Q: What does PET-OMat-S (machine-learned potential) give for the (100) face of Ca3Au (#62) (7.8 Å film)?
A: The surface energy per unit area is 0.45 J/m².

Task: estimate the PBE result for the (100) face of Ga2AlAs3 (#44) (8.1 Å film).
Answer: surface energy per unit area 0.61 J/m²